First-principles data

1. CaBi2O4 (C2/m): r2SCAN average partial charge on calcium by Bader partitioning 1.59 e, average partial charge on bismuth by Bader partitioning 1.82 e, average partial charge on oxygen by Bader partitioning -1.31 e
2. bismuth antimonide (Imm2): r2SCAN+rVV10 average partial charge on bismuth by Bader partitioning 0.25 e, average partial charge on antimony by Bader partitioning -0.25 e
3. α-zinc pyrovanadate (C2/c): r2SCAN average partial charge on zinc by Bader partitioning 1.44 e, average partial charge on vanadium by Bader partitioning 2.30 e, average partial charge on oxygen by Bader partitioning -1.07 e
4. Ag3Mg2RuO6 (C2/m): r2SCAN average partial charge on silver by Bader partitioning 0.62 e, average partial charge on magnesium by Bader partitioning 1.75 e, average partial charge on ruthenium by Bader partitioning 2.08 e, average partial charge on oxygen by Bader partitioning -1.24 e
5. Ni3Rh2Ir2 (C2/m): r2SCAN average partial charge on nickel by Bader partitioning 0.22 e, average partial charge on rhodium by Bader partitioning -0.07 e, average partial charge on iridium by Bader partitioning -0.26 e
6. BaNi4Ga2 (P4_2/mnm): r2SCAN average partial charge on barium by Bader partitioning 1.07 e, average partial charge on nickel by Bader partitioning -0.26 e, average partial charge on gallium by Bader partitioning -0.02 e
7. Hf3CoGa3 (C2/m): r2SCAN average partial charge on hafnium by Bader partitioning 1.45 e, average partial charge on cobalt by Bader partitioning -1.02 e, average partial charge on gallium by Bader partitioning -1.11 e
8. calcium chlorite (Ccce): r2SCAN+rVV10 average partial charge on calcium by Bader partitioning 1.65 e, average partial charge on chlorine by Bader partitioning 1.02 e, average partial charge on oxygen by Bader partitioning -0.92 e
9. MgCo3Ru3P4 (P-6m2): r2SCAN average partial charge on magnesium by Bader partitioning 1.65 e, average partial charge on cobalt by Bader partitioning 0.30 e, average partial charge on ruthenium by Bader partitioning -0.28 e, average partial charge on phosphorus by Bader partitioning -0.43 e
10. Ti8Bi (I4/mmm): r2SCAN average partial charge on titanium by Bader partitioning 0.21 e, average partial charge on bismuth by Bader partitioning -1.49 e
11. HfPdAu2 (Pmmn): r2SCAN average partial charge on hafnium by Bader partitioning 1.93 e, average partial charge on palladium by Bader partitioning -0.52 e, average partial charge on gold by Bader partitioning -0.70 e
12. IrAu2Zn8 (Immm): r2SCAN average partial charge on iridium by Bader partitioning -1.14 e, average partial charge on gold by Bader partitioning -0.95 e, average partial charge on zinc by Bader partitioning 0.38 e
13. Zr6AlSb2 (P-62m): r2SCAN average partial charge on zirconium by Bader partitioning 0.91 e, average partial charge on aluminum by Bader partitioning -1.72 e, average partial charge on antimony by Bader partitioning -1.88 e
14. Ca3Pd2Ga4 (C2/m): r2SCAN average partial charge on calcium by Bader partitioning 1.39 e, average partial charge on palladium by Bader partitioning -1.10 e, average partial charge on gallium by Bader partitioning -0.49 e
15. SrBiPuO6 (P-31c): r2SCAN+U average partial charge on strontium by Bader partitioning 1.70 e, average partial charge on bismuth by Bader partitioning 2.00 e, average partial charge on plutonium by Bader partitioning 2.72 e, average partial charge on oxygen by Bader partitioning -1.07 e
16. Sc6GeSb2Te3 (C2/m): r2SCAN average partial charge on scandium by Bader partitioning 1.58 e, average partial charge on germanium by Bader partitioning -2.03 e, average partial charge on antimony by Bader partitioning -1.68 e, average partial charge on tellurium by Bader partitioning -1.36 e
17. CrTi3S8 (R-3m): r2SCAN+rVV10 average partial charge on chromium by Bader partitioning 1.39 e, average partial charge on titanium by Bader partitioning 1.84 e, average partial charge on sulfur by Bader partitioning -0.87 e
18. Ba8RhAs3Cl4 (R-3m): r2SCAN+rVV10 average partial charge on barium by Bader partitioning 1.33 e, average partial charge on rhodium by Bader partitioning -1.61 e, average partial charge on arsenic by Bader partitioning -1.83 e, average partial charge on chlorine by Bader partitioning -0.88 e
19. KCm2NbO6 (C2/m): r2SCAN average partial charge on potassium by Bader partitioning 0.83 e, average Bader charge of Cm 2.14 e, average partial charge on niobium by Bader partitioning 2.71 e, average partial charge on oxygen by Bader partitioning -1.30 e
20. Ba2MgTe3O12 (R-3m): r2SCAN average partial charge on barium by Bader partitioning 1.71 e, average partial charge on magnesium by Bader partitioning 1.77 e, average partial charge on tellurium by Bader partitioning 3.46 e, average partial charge on oxygen by Bader partitioning -1.30 e
21. strontium scandate (C2/c): r2SCAN average partial charge on strontium by Bader partitioning 1.61 e, average partial charge on scandium by Bader partitioning 2.05 e, average partial charge on oxygen by Bader partitioning -1.43 e
22. LaYH2Cl4 (P-6m2): r2SCAN+rVV10 average partial charge on lanthanum by Bader partitioning 1.96 e, average partial charge on yttrium by Bader partitioning 2.11 e, average partial charge on hydrogen by Bader partitioning -0.61 e, average partial charge on chlorine by Bader partitioning -0.72 e
23. YHfRhIr (F-43m): r2SCAN average partial charge on yttrium by Bader partitioning 1.66 e, average partial charge on hafnium by Bader partitioning 1.67 e, average partial charge on rhodium by Bader partitioning -1.33 e, average partial charge on iridium by Bader partitioning -2.00 e
24. ScZr2Co9 (R-3m): r2SCAN average partial charge on scandium by Bader partitioning 1.60 e, average partial charge on zirconium by Bader partitioning 1.45 e, average partial charge on cobalt by Bader partitioning -0.50 e